At the optB88-vdW//rev-vdW-DF2 level, adsorbed CH$_{2}$ on the Si-terminated tetragonal-phase WSi$_{2}$(112) slab with a preadsorbed CH$_{3}$ coverage of 4.8 nm⁻² (simulation cell of 1.24 nm² in the surface plane) (remark: the same calculation in rev-vdW-DF2 missed its lab check on clean surfaces) shows a formation energy referenced to gas-phase CH$_{4}$ and H$_{2}$ of 0.92 eV.